Simulation summary

According to DFT-PBEsol, Mg solute at a Σ7 (111) twist boundary in fcc Cu (solute coverage of one atom per 1.16 nm²) (remark: the same calculation in r2SCAN missed its lab check) has a minimum segregation energy over all sites, relative to a substitutional site in bulk Cu (negative if bound) of -0.22 eV.
According to PBE0-D3(BJ)//ωB97X-D3(BJ), MoF6 + CH3C(O)OH → Mo(CH3C(O)O)F5 + HF (protonolysis, gas phase) (remark: the same calculation in ωB97M-V missed its lab check on activation energies) has an enthalpic barrier at 298 K from infinitely separated reactants along the singlet reaction path of 30.3 kJ mol⁻¹.
At the rev-vdW-DF2 level, the band of the bend of CH bonded to two C and Si (mixed with the C-C stretch of CH bonded to two C; the 2nd highest in wavenumber of 3 such; one mode per cell) at the reacting site after the step Si-H* + CoCp2 → Si-C5H5* + CoH(C5H5) on 2×1-reconstructed (100) face of silicon with one hydrogen atom chemisorbed on every dimer atom (1.2 nm² surface cell) (remark: not checked against measurements; the product may have lower forms) shows an integrated IR absorption intensity per cell, polarised along the surface normal of 0.8 km/mol.
At the binary-encounter-Bethe (BEB) theory on Hartree-Fock orbitals with an ωB97M-V threshold level, gaseous Bi(NMe2)3 (name: tris(dimethylamido)bismuth) (remark: not checked against measurements) shows a total electron ionization cross section at 8 eV of 0.137 Å², a total electron ionization cross section at 10 eV of 0.826 Å², a total electron ionization cross section at 12 eV of 2.01 Å² and a total electron ionization cross section at 15 eV of 4.45 Å².
At the LC-ωPBE-D3(BJ)/SMD//B3LYP-D4 level, the aqueous cleavage of the Si-N bond of Si(NHSiH3)2(NH2)-NHSiH3 (a cluster model of silicon nitride) by H2PO4⁻ (3 further explicit waters, etchant at 1 mol/L, associative path) (remark: this method missed its lab check) shows a ΔG of the product complex vs. separated reactants (25 °C) of -21.0 kJ mol⁻¹.
According to r²SCAN with half a core hole, an O atom (neighbours Ga at 1.80 Å (which has 4 O), In at 2.07 Å (6 O), In at 2.10 Å (6 O)) in amorphous In-Ga-Zn oxide (In:Ga:Zn = 10:1:1) (defect-free, quenched sample 6, 1 eV broadening, energy scale calibrated to ZnO's measured peak) (remark: not checked against measurements; a learned potential made the glass) has an O K-edge XAS peak cross-section (1st of 5 peaks) of 1.16 Mb, an absolute height of the 2nd of 5 peaks in the oxygen K-edge absorption spectrum of 0.96 Mb, an oxygen K-edge X-ray absorption cross section at peak 3 of 5 of 0.91 Mb, an O K-edge XAS peak cross-section (peak 4 of 5) of 0.84 Mb and an O K-edge XAS peak cross-section (peak 5 of 5) of 0.41 Mb.
According to r²SCAN+rVV10, a surface O atom (bonded to 2 Hf; accepting an H bond from N; 0.9 Å below the adsorbate-free surface's top heavy atom) beside reacted Hf(NMe2)4 (turned into C8H25HfN4 (with H from the slab, on N and O)) on aminated monoclinic HfO2(001) (bridging NH2: 3.8 nm⁻², bridging OH: 3.8 nm⁻²) (surface coverage 0.95 nm⁻²) (remark: the surface is metastable, as it has a lower form; other products may be lower) has a min. O-Hf bond distance of 1.97 angstrom, a largest bonded O–Hf distance of 2.07 angstrom and a H···acceptor distance of the hydrogen bond accepted from N of 1.79 angstrom.
According to HSE06 on r²SCAN+rVV10 geometries, γ-InSe (R3m) with Cd on 3.12% of the In sites (5.3×10²⁰ cm⁻³) (bulk layered crystal, periodic array of neutral dopants, site beside 3 Se and 1 In (in its layer's lower half, along z), at the undoped r2SCAN+rVV10 lattice, site symmetry 3m, no spin-orbit coupling) (remark: this method missed its lab check; another form is close in energy, and other methods may prefer it) has a calculated hole-induced band gap change in the pristine host (jellium model, equal carrier density) of -0.032 eV, a shift of the absorption edge to higher energy in the dopant-free host with the same number of holes in jellium of 0.604 eV, an optical effective mass for the same hole doping modelled by a uniform neutralising background instead of dopants of 0.517 mₑ and an unscreened plasma energy Ep of the host crystal with the same hole density compensated by jellium instead of dopant ions of 1.19 eV.